First-principles data

rev-vdW-DF2 with spin-orbit coupling predicts that a 4-layer stack of InSe in AbbA BccB CaaC AbbA stacking (sites lettered from the bottom, anions in capitals, doped by two symmetric gates, carriers at 300 K, atoms held fixed, steps are vacuum above minus below, each extrapolated to the plane midway between the outermost atoms) (remark: the same calculation in r2SCAN+rVV10 missed its lab check) has a step in electrostatic potential with 3×10¹³ free holes per cm² of -18.8 mV, a step in electrostatic potential with 1×10¹³ free holes per cm² of -20.9 mV, a step in electrostatic potential with 0.3×10¹³ free holes per cm² of -22.2 mV, a Δφ at zero carrier concentration of -22.8 mV, a ΔV at n$_{e}$ = 0.3×10¹³ cm⁻² of -26.1 mV and a ΔV at n$_{e}$ = 1×10¹³ cm⁻² of -30.5 mV. HSE06 predicts that O vacancy near the amorphous SiO$_{2}$/amorphous InGaZnO$_{4}$ interface (1.3 Å into the amorphous InGaZnO4 from interface 1) (remark: one site in one model; one charge is only metastable; the glass itself may hold the carrier; a lower structure may be missing; this method missed its lab check) has a +2/+1 trap level above the valence band edge of amorphous InGaZnO$_{4}$ of 3.45 eV and a +2/0 trap level above the valence band edge of amorphous InGaZnO$_{4}$ of 2.80 eV. rev-vdW-DF2 predicts that a 6-atom Ni cluster on monolayer WSe2 (lowest form found, unreacted with the surface) (remark: the same calculation in r2SCAN+rVV10 missed its lab check; the program warned about an electronic state) has a binding energy per atom relative to free atoms (positive = bound) of 3.09 eV. r²SCAN molecular dynamics predicts that the recoil ejection of Cl from the surface of initially bare TiN(100), then modified (N replaced by 3 Cl: 1.4 per nm²) (kick along the outward normal to the Cl atom, which has 4 Cl-Ti bonds to the surface and lies 0.95 Å below the highest atom, 0.71 nm² cell at 0 K, one trajectory after a recoil of 4.784 eV) (remark: the fragment may still share charge with the slab where its flight was stopped) has a maximum attractive force on the departing Cl atom of 1.86 eV/Å, a vertical rise Δz of Cl at maximum force of 1.05 Å, a polar emission angle as the Cl comes clear of the surface of 0 °, a lateral kinetic energy of the Cl atom as it clears the surface of 0.00 eV, a substrate kinetic energy as the chlorine atom escapes from the surface of 0.07 eV and a largest slab-atom displacement at the moment the ejected Cl comes clear of 0.09 Å. PBEsol on r²SCAN+rVV10 geometries predicts that rutile TiO$_{2}$ with 2 Ti replaced by Ga and 1 oxygen vacancy in a supercell of 8 formula units (lowest arrangement found, (001) film at +2% biaxial strain, space group P1, the ideal rutile cell's axes a ≤ b) (remark: not checked against measurements) has a mean Z*$_{aa}$(Ga) of 3.16 e, an average Z*$_{bb}$(Ga) of 3.21 e, a Born effective charge along c averaged over all Ga ions of 3.99 e, a mean Z*$_{aa}$(Ti) of 5.45 e, an average Z*$_{bb}$(Ti) of 5.60 e and a Born effective charge along c averaged over all Ti ions of 6.56 e. PBE0-D3(BJ)//ωB97X-D3(BJ) gives the gas-phase dissociative ionization e⁻ + Ir(iPr-amd)(CO)2 → Ir(CO)2 + iPr-amd⁺ (rearranged) + 2 e⁻ (iPr-amd: N,N'-diisopropylacetamidinato) (remark: not checked against measurements) a thermodynamic threshold (T = 0 K) of 10.08 eV. r²SCAN predicts that the antipolar Pbca phase of Hf$_{0.5}$Zr$_{0.5}$O$_{2}$ with Sr substituted on 3.12% of the cation sites and 1.56% of the O sites vacant for charge compensation (stress-free, one quasi-random Zr16Hf15SrO63 cell) (remark: not checked against measurements) has a ΔE vs. Pca2_1 of -13.4 meV per formula unit. ωB97X-D3(BJ) gives an intermediate of the gas-phase reaction Al(CH3CH(CH3)O)(CH3)2 + Si(OCH3)(OSiH3)3 → Al(CH3O)(CH3)2 + Si(OSiH3)3(OCH(CH3)2) (singlet, with both the old and the new bonds; second reactant: a molecular model of a methoxy group; surface modeled: silica) an Al-O bond length (bond that breaks during the reaction) of 1.88 Å, a MBO of the Al–O bond that breaks in the reaction of 0.55, a Si-O bond length (bond that breaks during the reaction) of 1.91 Å, a MBO of the Si–O bond that breaks in the reaction of 0.63, a d(Al–O) for the bond formed by the reaction of 1.83 Å and a Mayer bond order of the Al–O bond formed in the reaction of 0.66. binary-encounter-Bethe (BEB) theory on Hartree-Fock orbitals with an ωB97M-V threshold predicts that gaseous RuF(CO)2 (name: dicarbonylfluororuthenium) (remark: not checked against measurements; Hartree-Fock's electronic state may differ from DFT's) has a maximum total electron-impact ionization cross section of 10.4 Å² and a position of the maximum in the electron ionisation cross-section of 100 eV. LAK on r²SCAN geometries gives an O atom (bonded to 2 Ga and 1 Zn at 1.83 to 1.93 Å) in amorphous InGaZnO4 of low density (5.24 g/cm³) (defect-free, quenched sample 8) (remark: such values missed their lab check; a learned potential made the glass) a ¹⁷O QCC (C_Q) of 4.09 MHz. PBEsol ΔSCF on r²SCAN+rVV10 geometries predicts that a surface Ru atom (bonded to H and 9 Ru; level with the adsorbate-free surface's top heavy atom; one of 6 alike) beside the adsorbed product of the step SiH3* → SiH2* + H* (earlier: SiH4 dissociates at its bond to H) on bare Ru(0001) slab (coverage 0.99 per nm²) (remark: its lab check passed, but had no case like this; the product may have lower forms) has a Ru 3d5/2 binding energy (referenced to the Fermi level, calibrated to one measured line) of 279.71 eV and a Ru 3d5/2 core-level shift with respect to the substrate line of -0.28 eV. r²SCAN+rVV10 gives the band of the bend of SiH bonded to three Si (4 modes per cell) at the reacting site before the step PH3(g) → PH2* + H* (at two bonded surface atoms (bare Si and bare Si)) on Si(110) slab with H atoms on the remaining surface sites (1.3 nm² cell) (remark: not checked against measurements; this method's intensities are noisy on Si and Ge, and weak ones by twofold or more) an I$_{IR}$ per cell (E ⊥ surface) of 2.2 km/mol. RPBE gives Ag_6 on clean TaC(100) (unreacted with the surface) (remark: the same calculation in r2SCAN+rVV10 missed its lab check) an energy of the heaped or upright form less the flat-lying form of 0.09 eV. ωB97X-D3(BJ) predicts that gaseous HfCl3(NEt2)⁺ (doublet, cation of: trichloro(diethylamido)hafnium) has a Hf Hirshfeld charge of 0.74 e, a Hirshfeld charge on each Cl atom of -0.10 e, a Hirshfeld partial charge on the diethylamino group of 0.56 e, a Hirshfeld spin population on the Hf atom of 0.04, a spin population (Hirshfeld) of each chlorine atom of 0.01 and a NEt2 Hirshfeld spin population of 0.94. ωB97X-D3(BJ) predicts that gaseous IrCl2Br⁻ (doublet, anion of: bromodichloroiridium) (remark: a ground state's spin is unsure) has an Ir Hirshfeld charge of 0.00 e, a Hirshfeld charge on each Cl atom of -0.35 e, a Br Hirshfeld charge of -0.30 e, a Hirshfeld spin population on the Ir atom of 0.84, a spin population (Hirshfeld) of each chlorine atom of 0.09 and a Hirshfeld spin population on the Br atom of -0.01. PBEsol + Landauer transport gives the Σ13 (431)[-111] symmetric tilt grain boundary in bcc Mo (remark: the same calculation in r2SCAN missed its lab check) a resistance-area product of 0.766 fΩ m², a mean electron reflection probability of 48.4 % and a G/A (Landauer) of 0.6316 ×10¹⁵ S/m². PBEsol + non-self-consistent spin-orbit coupling on rescaled r²SCAN geometries predicts that a free-standing 0.41 nm thick (110) film of Ir [Fm-3m] (3 atomic layers, 300 K, current along [001]) (remark: not checked against measurements) has a G$_{ball}$/W (ΔE$_{F}$ = -0.2 eV) of 5.12 G₀/nm, a G$_{ball}$/W (ΔE$_{F}$ = -0.1 eV) of 5.65 G₀/nm, a G$_{ball}$/W (ΔE$_{F}$ = +0.1 eV) of 6.87 G₀/nm and a G$_{ball}$/W (ΔE$_{F}$ = +0.2 eV) of 7.19 G₀/nm. ωB97M-V/SMD//B3LYP-D4 gives the aqueous cleavage of the Si-N bond of Si(NHSiH3)3-NH2 (a cluster model of silicon nitride) by H2O2 (keeping its O-O bond) (3 further explicit waters, etchant at 1 mol/L, associative path) (remark: this method missed its lab check) an electronic energy ΔE of the prereaction complex referenced to the free reactants of -41.1 kJ/mol, an electronic energy of the Si–O bond-forming first transition state with respect to the separated reactants of -13.7 kJ/mol, an electronic energy of the intermediate (IM, adduct) relative to the separated-reactant asymptote of -61.5 kJ/mol, a ΔE(TS2, Si–N cleavage) relative to separated reactants of -43.6 kJ/mol and an electronic energy of the post-reactive complex measured from the reactants at infinite separation of -71.3 kJ/mol. HSE06 predicts that the Ti–vacancy pair moving on the Zn sublattice in ZnO (zinc oxide) (path: the lowest for long-range travel within one plane, charge 0) (remark: a rival form or path lies close; not checked against measurements) has an activation volume for migration (positive when the barrier increases with pressure) of -7.7 Å³, a dE_m/dε for in-plane biaxial strain, (001) plane (ε > 0 in tension) of 145 meV/%, a minimum strain derivative of the migration barrier over orientations, uniaxial stress along [100] (tensile strain positive) of -11 meV/% and a maximum strain derivative of the migration barrier over orientations, uniaxial stress along [100] (tensile strain positive) of 105 meV/%. a collision-limit estimate on ωB97M-V//PBE0-D3(BJ) predicts that the gas-phase reaction [ZnCl(SMe)]2 → 2 ZnCl(SMe) (remark: not checked against measurements) has an upper-limit estimate of log10(k$_{∞}$ / s⁻¹) at T = 200 °C of 5.0, an upper-limit estimate of log10(k$_{∞}$ / s⁻¹) at T = 300 °C of 7.5 and an upper-limit estimate of log10(k$_{∞}$ / s⁻¹) at T = 400 °C of 9.3. rev-vdW-DF2 gives O absorbed interstitially just under the Si-terminated (111) surface of TiSi$_{2}$ (C54) (axes a < b < c, the most weakly bound atom of an adsorbed layer of 4.4 O atoms/nm² (3 per cell), with the others left on the surface, most stable site 2.15 to 4.3 Å deep) (remark: this method missed its lab check on pure metals; the clean surface is partly reconstructed) an energy relative to adsorbed O of 2.14 eV. r²SCAN-D4//ωB97X-D3(BJ) predicts that the gas-phase dissociative electron attachment e⁻ + AsFCl2 → AsCl2 + F⁻ (remark: not checked against measurements) has a thermodynamic threshold (T = 0 K) of 1.22 eV. r²SCAN+rVV10 gives a free-standing (101) film of 8 cation layers cut from polar orthorhombic (Pca21) ZrO2 (polar axis c, with 1 × (O replaced by NH) on each face per 37 Å² cell) (remark: not checked against measurements; includes the effect of the field from its faces' net charge; it may have no barrier to the lower form; only metastable) a half the slab's total excess 2D stress along the 5.06 Å lattice vector (tensile positive) of -3.31 N/m, a half the slab's total excess 2D stress perpendicular to the 5.06 Å lattice vector (tensile positive) of 1.64 N/m and an absolute in-plane excess shear stress per surface parallel to the 5.06 Å cell edge of 0.10 N/m. HSE06 on r²SCAN geometries predicts that InGaZnO$_{4}$ in the R3m structure with 11.1% Si occupancy of the Zn positions (dopant density 1.4×10²¹ cm⁻³) (crystal with Ga and Zn in separate layers, periodic array of neutral dopants, at the undoped r2SCAN lattice, no spin-orbit coupling) (remark: not checked against measurements) has an electron–dopant coupling strength (RMS matrix element × cell volume, Δk = 0.73 Å⁻¹, 1.51 eV from the CB edge) of 17 eV Å³. r²SCAN+rVV10 predicts that Y_Mo defect in a free-standing 2H-MoSe$_{2}$ monolayer (remark: such values missed their lab check) has an ε(1+/0) − E$_{v}$ of -0.21 eV, an E$_{c}$ − ε(1+/0) of 1.78 eV, an ε(+1/0) − E$_{vac}$ of -5.79 eV, an ε(0/1−) − E$_{v}$ of 0.75 eV, an E$_{c}$ − ε(0/1−) of 0.82 eV and an ε(0/-1) − E$_{vac}$ of -4.83 eV. LAK on r²SCAN geometries gives an O atom (bonded to 1 Ga and 3 Zn; 3.08 Å from the defect) at an O vacancy holding two H (charge +2; as one H on metal and a hydroxyl; the missing O was bonded to 1 Ga and 2 Zn; nearest metals Ga at 1.8 Å, Zn at 1.9 Å, Zn at 2.9 Å, Ga at 3.3 Å and Zn at 3.4 Å) in non-crystalline In–Ga–Zn oxide with [In]:[Ga]:[Zn] = 1:1:4 (remark: such values missed their lab check; a learned potential made the glass) a ¹⁷O QCC (C_Q) of -2.78 MHz. BEEF-vdW on rescaled rev-vdW-DF2 geometries predicts that H diffusion into the Si-terminated IrSi(011) surface (axes b < a < c, 1.3 H atoms/nm², from its most stable site on the surface to that up to 2.15 Å deep) (remark: not checked against measurements) has an overall barrier height excluding zero-point energy of 1.35 eV. transition-state theory on CCSD(T)//PBE0-D3(BJ) predicts that the gas-phase reaction BH3 + H2O → BH2(OH) + H2 (remark: not checked against measurements; the barrier from the reactants' complex may be much higher) has a lg(k′/s⁻¹) at 200 °C and 100 Pa coreactant partial pressure, pseudo-first-order of -1.7, a lg(k′/s⁻¹) at 300 °C and 100 Pa coreactant partial pressure, pseudo-first-order of -0.9 and a lg(k′/s⁻¹) at 400 °C and 100 Pa coreactant partial pressure, pseudo-first-order of -0.2. PBEsol with a finer k-mesh on r²SCAN+rVV10 geometries predicts that an MFM capacitor at 0 V (ferroelectric: tetragonal P4mm BaTiO$_{3}$ (001), both electrodes: V (001)) (17 cation planes thick, ending in TiO2, bcc V strained to fit the film, abrupt single-domain model) (remark: the same calculation in HSE06 missed its lab check; the electrode is strained by up to 5.9%; carriers spilled into the film in r2SCAN+rVV10, so barriers and fields reflect a pinned band edge, not the interface) has a Φ$_{n}$ (P pointing away from the interface) of 0.04 eV, an electron barrier height for polarization directed toward the interface of -0.15 eV, a depth of the valence-band maximum below the electrode Fermi level (P away from the interface) of 1.77 eV and a hole barrier Φ$_{h}$ at the interface with positive bound polarization charge of 1.97 eV. r²SCAN+rVV10 gives a free-standing (010) film of 6 cation layers cut from monoclinic (P21/c) HfO2 (1×2 cell, bare) (remark: not checked against measurements) a magnitude of the in-plane cation–anion polar displacement at the film center of 0.056 Å and an unsigned cation–anion polar displacement along the film normal at mid-thickness of 0.000 Å. r²SCAN predicts that B on Si's site next to interstitial Li in alpha-quartz SiO2 [P3221] (charge 0, C1 but nearly C2 symmetry, local vibrational mode: the 4th highest of 4, in a phonon gap) (remark: its lab check passed, but had no case like this; may lie within the host's longitudinal optical band) has a harm. freq. of 898 1/cm and a harmonic vibrational frequency with the defect's ¹¹B replaced by ¹⁰B of 927 1/cm. rev-vdW-DF2//r²SCAN+rVV10 gives MoCl5 adsorbed on a full inhibitor layer of butyltrihydroxysilane (bound by Si(nBu)(OH)3 + OH* → SiC4H11O3* + H2O; 3.6 per nm²), less one molecule per cell, on amorphous Al$_{2}$O$_{3}$ surface bearing 7.2 OH groups per nm² (1.11 nm² cell) (remark: not checked against measurements; includes a rearrangement of the surface; one patch of a glass that a learned potential made; the reference layer relaxed to a lower form; the slab has a lower form) a non-dissociative adsorption energy (negative if bound) of -1.05 eV.